First-principles data

CrMnAs (P4/nmm), Ti substituting for Mn, 1 in 8 by MACE-MPA-0 (machine-learned potential) → energy of substitution -0.86 eV
B$_4$PAsSb$_2$ (I$\bar{4}$2m), Te dopant on a Sb site (Te$_{Sb}$), 1-in-8 replacement by vdW-DF-cx → computed largest E$_g$ near the Fermi energy 0.741 eV, computed ε(lowest unoccupied) − ε(highest occupied) 0.000 eV
DyAgCu4 (F-43m), In substituting for Ag, 1 in 4 by DFT (PBEsol) (remark: doubtful) → density of states within about 0.4 eV of the Fermi energy 1.175 states/eV per atom
CdTlF$_2$Br (P4mm), nanosheet, 1L by DFT-LDA (remark: doubtful) → ionization energy 3.09 eV
K2PuCl6 (C2/m), (110) surface, 5.9 Å film by HSE06 hybrid DFT → maximum local spin moment 4.246 μ_B
D022 Al$_3$V (I4/mmm), Re dopant on an Al site (Re$_{Al}$) (site 2 of 2), 1-in-27 replacement by LAK (remark: doubtful: it includes the strain energy of another functional's geometry) → energy of substitution 1.43 eV
LaAgSeTe (R-3m), (11-20) surface, 9.5 Å film by HSE06 hybrid DFT → computed minimum direct band gap 2.369 eV
(010)-oriented BaN$_6$ surface (P2$_1$/m), 10.8 Å thick layer by LAK → computed band gap 4.32 eV
ordered Hf$_{0.25}$Zr$_{0.5}$Ti$_{0.25}$N (P4mm) by PET-OMat-S (machine-learned potential) → E$_f$ -1.78 eV atom⁻¹
SnIn$_4$ (P4/nbm) by DFT (PBEsol) → computed band gap 0.00 eV
Pb$_7$SnS$_2$Se$_2$Te$_4$ (I4mm) by r2SCAN meta-GGA (remark: doubtful: it includes the strain energy of another functional's geometry) → E$_f$ -0.51 eV atom⁻¹
Y$_2$Mg$_3$ (P4/mmm), neutral Y-site vacancy (V$_{Y}$) (8-fold site), 40-atom cell, Y-rich growth conditions by WC (remark: doubtful: it includes the strain energy of another functional's geometry) → formation energy E$_f$ 1.80 eV
ordered ScSe$_{0.2}$S$_{0.8}$ (R$\bar{3}$m), Cl dopant on a Se site (Cl$_{Se}$), 1-in-4 replacement by r2SCAN meta-GGA → energy of substitution 0.77 eV
Ti3Mo2Pt (Cmmm), (010) surface, 13.2 Å film by r2SCAN meta-GGA → work function 4.29 eV
Ga$_2$Mg$_2$S$_5$ (P$\bar{3}$m1), nanosheet, 1L by TASK → computed band gap 2.83 eV
Mg3RhAl3Si2 (P-62m), (10-10) surface, 11.6 Å film by r2SCAN+SOC → work function 3.94 eV
Y$_8$AsP$_3$Te$_4$ (R$\bar{3}$m), La dopant on an Y site (La$_{Y}$) (next to 1 As, 2 P and 3 Te), 1-in-16 replacement by HSE06 hybrid DFT → energy of substitution -0.07 eV
(110)-oriented AlCuPtTi surface (F$\bar{4}$3m), 4.3 Å thick layer by DFT (PBEsol) → work function 4.52 eV
(110)-oriented CrSr$_2$BaF$_8$ surface (P$\bar{1}$), 3.5 Å thick layer by PBEsol+SOC → conduction band minimum below the vacuum level 2.75 eV
Ga$_6$RhLa (P4/mmm), neutral Rh-site vacancy (V$_{Rh}$), pure-element reservoirs, 32-atom supercell by r2SCAN+SOC (remark: doubtful: it includes the strain energy of another functional's geometry) → formation energy E$_f$ 2.57 eV
SnSi$_6$Ge$_7$ (Cm), Sb dopant on a Ge site (Sb$_{Ge}$) (site 7 of 7), 1-in-21 replacement by HSE06 hybrid DFT (remark: doubtful) → energy of substitution 1.21 eV
Ta2VFe (P4/mmm) by DFT (PBEsol) → unit-cell edge length a 3.063 angstrom, unit cell dimension c 6.174 angstrom, mass per unit volume 13.43 g/cm³, mean distance to the closest neighbouring atom 2.650 angstrom, min. internuclear distance 2.641 angstrom
GeS$_2$ (Fdd2) by ωB97X → computed largest E$_g$ near the Fermi energy 8.615 eV, computed ε(lowest unoccupied) − ε(highest occupied) 8.615 eV; vs lab value: GeS2 (amorphous): optical gap 3.07 eV
α′-AlH$_3$, neutral H-site vacancy (V$_{H}$) (site 2 of 4), simulation box of 72 atoms by DFT (PBEsol) → net μ$_{spin}$ per cell 1 μ_B, maximum local spin moment 0.034 μ_B